First-principles data

| Formula | Symmetry | System | Method | Remark | A_iso(³¹P) [MHz] | b(³¹P) (A∥ = a + 2b) [MHz] |
|---|---|---|---|---|---|---|
| zinc-blende InP | F-43m | vacancy of In, charge -2, spin 1/2, about C3v symmetry, nucleus: P with 4 In at 2.56 to 2.58 Å, 4.08 Å from the atom with the most spin, mean of 3 alike | r2SCAN on HSE06 geometries | the isotropic part lacks core polarization | 40.3 | 15.5 |